| formula | space group | case | theory | remark | result |
|---|---|---|---|---|---|
| gas-phase dissociative electron attachment e⁻ + InMe2(OtBu) → InMe2⁻ + OtBu | - | - | r2SCAN-D4//ωB97X-D3(BJ) | not checked against measurements | thermodynamic threshold energy at 0 K 2.09 eV |
| AlN (wurtzite), Si content 6.25% of cation sites, compensating cation vacancies 2.08% of cation sites | - | (0001)-oriented film at -1% biaxial strain, single Al44Si3N48 special quasirandom structure | r2SCAN+rVV10 | - | mean Bader charge on Al atoms 2.50 e; mean Bader charge on Si atoms 3.16 e; mean Bader charge on N atoms -2.49 e |
| reaction TaH(Cp)* → Ta(Cp)* + H* on Si-terminated TaSi2(10-12) | - | - | rev-vdW-DF2 | - | Ta–H distance in the transition state, breaking bond 2.61 Å; imaginary frequency of the transition state (magnitude, rigid slab) 433 cm-1; net Bader charge of the adsorbate at the transition state 0.46 e; zero-point energy contribution to the forward activation barrier -0.08 eV |
| gaseous Mo(EtCp)2H⁺ | - | triplet, cation of: bis(ethylcyclopentadienyl)hydridomolybdenum | B2GP-PLYP-D3(BJ)//ωB97X-D3(BJ) | a ground state's spin is unsure | E(singlet) − E(triplet) -0.21 eV |
| monoclinic zirconium dioxide | - | titanium at the zirconium position | r2SCAN with HSE06 band edges | such peaks were too low in GaN; this method missed its lab check on levels | vertical emission energy for radiative hole capture by the -1 state 3.17 eV |
| first transition state in the aqueous cleavage of the Ge-O bond of Ge(OH)3-OSiH3 (a cluster model of SiGe's oxide) by NH2OH (by its O) | - | 3 further explicit waters, etchant at 1 mol/L, associative path; at this point: Ge-O forms | B3LYP-D4/C-PCM | - | Ge-O bond distance (bond to the leaving group) 1.792 Å; imaginary frequency magnitude 56 cm-1; Ge-O distance (forming bond) 2.718 Å; angle between the forming bond and the leaving-group bond 74 degrees |
| (111)-oriented TiN terminated by a full monolayer of fluorine instead of the next plane of nitrogen | - | reaction Mo(CO)6 → Mo(CO)5* + CO, cell footprint 0.93 nm² | r2SCAN+rVV10 | the saddle may be that of another motion | atoms-in-molecules (AIM) charge of the reacting F atom at the transition state -0.81 e; atoms-in-molecules (AIM) charge of the reacting Mo atom at the transition state 1.39 e; atoms-in-molecules (AIM) charge of the reacting C atom at the transition state 1.19 e |
| InGaZnO4 in a low-density amorphous state at 4.75 g/cm³ | - | In atom (bonded to 5 O; 3.28 Å from the defect) at an O vacancy holding two H (charge +2; as one H on metal and a hydroxyl; the missing O was bonded to 2 In and 1 Ga; nearest metals Ga at 1.7 Å, In at 2.0 Å, In at 2.3 Å, In at 3.6 Å and Zn at 4.6 Å) | r²SCAN | not checked against measurements; a learned potential made the glass; without the cell's charged background, about 0.2 eV higher per unit of positive charge; with the core hole its sign may differ | In 1s binding energy shift in the initial-state approximation, relative to the In mean in the pristine film 0.07 eV; In 1s binding energy shift in the initial-state approximation, relative to the same atom without the defect 0.27 eV |
| a-HfO2 slab with 6.7 surface OH per nm² | - | reaction O-H* + HfCp2Cl2 → O-Hf(C5H5)2Cl* + HCl (HfCp2Cl2 = dichlorobis(cyclopentadienyl)hafnium) at a full inhibitor layer of butanethiol (bound by BuSH + OH* → C4H9S* + H2O; 3.3 per nm²), cell footprint 1.19 nm² | ωB97M-V//r2SCAN+rVV10 | not checked against measurements; from a constrained structure, not a true saddle; one patch of a glass that a learned potential made; the products lie above the transition state; the top may be a constrained point on the way into the layer | ETS − E(separated reactants) 0.65 eV; change in transition-state energy due to the inhibitor (inhibited − uninhibited, most favorable site on each) 1.27 eV |
| wurtzite AlN with Mg on 25% of the cation sites and Ta on 12.5% of the cation sites | - | (0001) film at +1% biaxial strain, one quasi-random Al30Mg12Ta6N48 cell | r2SCAN+rVV10 | - | crystallographic density 4.327 g/cc; effective polar phonon frequency (⊥ c) 600 cm-1; effective polar-mode frequency along the c-axis 520 cm-1 |
| H2 adspecies on the Si termination of Mo5Si3(110) | - | - | rev-vdW-DF2 | - | adsorption zero-point energy difference, adsorbed minus free state 0.03 eV; net QTAIM charge on the adsorbate -0.01 e; ΔΦ upon adsorption (1 adsorbate per 1.01 nm²) 0.00 eV; highest harmonic wavenumber of the adsorbate 4268 cm-1 |
| gaseous NbO(OMe)⁻ | - | quartet, anion of: methoxooxoniobium | r2SCAN-D4//ωB97X-D3(BJ) | the doublet is spin-contaminated, so the true gap may differ much; a ground state's spin is unsure | electronic spin-state splitting E_doublet − E_quartet 0.18 eV |
| an isolated pair of neutral Li and Ti atoms | - | lowest electronic state found, relative to the separate atoms | scalar-relativistic MP2 | not checked against measurements | pair potential V(r) at r = 2.2 Å 0.257 eV |
| indium zinc oxide (amorphous, 1 In per 3 Zn) | - | Zn atom (bonded to 5 O; 3.79 Å from the defect) at an O vacancy (charge 0; the missing O was bonded to 1 In and 3 Zn; nearest metals Zn at 1.7 Å, In at 1.9 Å, Zn at 1.9 Å, Zn at 2.2 Å and Zn at 3.0 Å) | r²SCAN | such values missed their lab check; a learned potential made the glass; it may ionize in a larger cell | electric quadrupole interaction constant C_Q(⁶⁷Zn) 15.2 MHz; electric-field-gradient (EFG) asymmetry η 0.28 |
| substitutional Cl at the O site in a-InGaZnO with In:Ga:Zn = 2:2:1 | - | O site, original bond lengths 1.91 Å (Zn) and 2.14, 2.18, 2.25 Å (In) | HISS | a learned potential made the glass; not checked against measurements; one site in one model | (1+/1-) CTL below the CBM -0.48 eV |
| cyclo[C(CH3)CH2CH2CH2CH2CH]* → cyclo[C(CH3)CH2CH2CH2CHCH]* + H* on Mo(110) | - | - | harmonic transition-state theory on RPBE//rev-vdW-DF2 | the reactant is unbound in this method, so this means little | decadic logarithm of the forward rate coefficient in s⁻¹ at 200 °C 12.0; decadic logarithm of the forward rate coefficient in s⁻¹ at 300 °C 12.2; decadic logarithm of the forward rate coefficient in s⁻¹ at 400 °C 12.4 |
| CuAu-ordered GaAlAs2 | P-4m2 | interstitial Si, an ordered alloy | r²SCAN | - | Si–Ga nearest-neighbour bond length for charge +2 2.64 Å; Si–As nearest-neighbour bond length for charge 0 2.39 Å |
| K adatom on free-standing 1H-MoS2 monolayer with a MoS_3 vacancy cut from the upper face, one Mo removed with three of its S neighbours | - | adsorption geometry, approach from the underside | r2SCAN+rVV10 | - | Bader charge on the K atom 0.89 e; Hirshfeld-partitioned spin magnetization on K 0.01 μ_B; total magnetisation 1 μ_B; d_min(K–S) 3.26 Å; d_min(K–Mo) 3.68 Å |
| bare W(110) | - | reaction Mo(CO)6 → Mo(CO)5* + CO* at a full inhibitor layer of octylphosphonic acid (bound by OctPO3H2 → PC8H18O3* + ½ H2; 5.4 per nm²), 1.48 nm² cell, gas at 10 Pa | transition-state theory on optB88-vdW//r2SCAN+rVV10 | not checked against measurements; from a constrained structure, not a true saddle; the final products' energy is unknown; the inhibitors move aside, over an unknown barrier; with estimated vibrations | log10 of the net rate per site in s⁻¹ at 150 °C, ignoring competing reactions -108.4; log10 of the net rate per site in s⁻¹ at 250 °C, ignoring competing reactions -88.2; log10 of the net rate per site in s⁻¹ at 350 °C, ignoring competing reactions -74.4 |
| surface reaction CH3N(CH2)CH2O_ads → CH3N(CH2)CH2_ads + O_ads on single-crystal Cu(111) | - | - | rev-vdW-DF2 | this method missed its lab check; no saddle was found on the path | energy of the highest point on the proposed path relative to the adsorbed reactant 0.57 eV |
| the reaction SiI3OC(CH3)(CHC(CH3)(O))* → SiI2OC(CH3)(CHC(CH3)(O))* + I* on Si-terminated IrSi(011) (axes b < a < c) | - | - | r2SCAN+rVV10//rev-vdW-DF2 | not checked against measurements; a lower, chelated state may have been missed | reaction energy relative to isolated adsorbed species, without coadsorbate interactions -1.98 eV |
| isolated As⁰–Ag⁰ atom pair | - | lowest-energy electronic solution found, head-on encounter, energy as ECM | scalar-relativistic r2SCAN | not checked against measurements | r_min(E = 1 eV) 1.872 Å; r_min(E = 3 eV) 1.770 Å; r_min(E = 10 eV) 1.586 Å; r_min(E = 30 eV) 1.368 Å; r_min(E = 100 eV) 1.116 Å; r_min(E = 300 eV) 0.887 Å |
| Sb adatom on porous free-standing graphene lacking one six-atom ring, the 6 dangling-bond edge atoms each capped by one H | - | - | HSE06+rVV10 on r2SCAN+rVV10 geometries | not checked against measurements; assumes that the spin changes freely | energy barrier for passing through the monolayer from the landing site 1.62 eV |
| GaN (gallium(III) nitride) | - | defect pair of hydrogen in an interstitial position and aluminum at the gallium position, lowest formation energy configuration for each q | HSE06 | not checked against measurements | Ω_rel for q = -1 with EF at the valence-band maximum 1.6 Å^3; relaxation volume (charge state -1, electron reservoir at the CBM) -4.5 Å^3; slope of defect formation energy vs. (001) biaxial tensile strain, charge state -1, Fermi level at VBM 28 meV/%; strain derivative of the defect formation energy for uniaxial stress along [100] (tensile strain positive), charge state -1, EF at the VBM, minimum over defect orientations 2 meV/%; max. dE_f/dε over orientations (uniaxial stress ∥ [100], tensile ε > 0, q = -1, EF = E_VBM) 13 meV/% |
| GaAs (F-43m) with Te on 3.7% of the As sites (8.1×10²⁰ cm⁻³) | - | periodic array of neutral dopants, at the undoped r2SCAN lattice, no spin-orbit coupling | TASK on r2SCAN geometries | the same calculation in HSE06 missed its lab check; the sampled k-points may miss some valleys | absorption-edge upshift ΔE (undoped host + jellium, same electron concentration n) 0.741 eV; electron optical effective mass (undoped host, same electron concentration, jellium background) 0.213 m_0; intraband plasma frequency of the pure host at equal electron doping with a homogeneous neutralizing background 2.29 eV |
| amorphous mixed oxide of indium, gallium and zinc in the atomic proportions 2:1:3 | - | Zn atom (bonded to 5 O at 1.92 to 2.50 Å), sample 1, generated by quenching, no defect introduced | LAK on r2SCAN geometries | such values missed their lab check; a learned potential made the glass | electric quadrupole interaction constant C_Q(⁶⁷Zn) -22.4 MHz |
| reaction of adsorbed ZnF with adsorbed H to form adsorbed Zn and adsorbed HF on Ir(111) | - | - | rev-vdW-DF2 | this method puts whole depositions too far uphill | reaction energy relative to isolated adsorbed species, without coadsorbate interactions 0.82 eV |
| N-terminated ε-TaN(10-11) with one Ta atom 0.6 Å below the surface replaced by Cu | - | - | rev-vdW-DF2 | this method missed its lab check on pure metals | substitution energy of Cu for Ta relative to bulk Cu and bulk Ta 1.75 eV; energy change on moving the impurity to this site from an equivalent site 3.7 Å below the surface -2.75 eV |
| Ni12Lu2P7 | #174 | DFT-r2SCAN optimised crystal structure | LAK + Boltzmann transport with a constant mean free path | not checked against measurements | relative resistivity change in a transverse magnetic field (orbital effect, averaged over three axes, B times mean free path of 100 T nm) 2.4 %; relative resistivity change in a transverse magnetic field (orbital effect, averaged over three axes, B times mean free path of 1000 T nm) 81 %; longitudinal orbital magnetoresistance Δρ/ρ at Bℓ = 100 T nm, averaged over three axes 1.2 %; longitudinal orbital magnetoresistance Δρ/ρ at Bℓ = 1000 T nm, averaged over three axes 23 % |
| Si (silicon) | - | substitutional lead impurity | r2SCAN with HSE06 band edges | - | only stable charge state 0.00 e |
| bare Cu(111) versus amorphous HfO2 with 6.7 OH per nm² | - | initial uptake of tetrakis(tert-butoxo)hafnium after the inhibitor (dimethylamino)trimethylsilane (100 Pa; a layer with a one-molecule gap in each cell wherever it stays), precursor at 10 Pa | transition-state theory on rev-vdW-DF2//r2SCAN+rVV10 (no better than guessing on published processes) | this method missed its lab check on sticking probabilities; first steps on ideal surfaces, not a film's selectivity; one patch of a glass that a learned potential made; this approach missed its lab check on selectivity; uptake on HfO2 is rough | log10[uptake rate on Cu(111) / uptake rate on HfO2] at 150 °C 12.7 |
| polar o-HfO2 co-doped with cation-site Gd (6.25%) and anion-site F (3.12%) | - | fully relaxed, single Hf30Gd2O62F2 SQS | LDA | not checked against measurements | arithmetic mean of the Voigt and Reuss bulk moduli 232 GPa; shear modulus G (VRH) 113 GPa |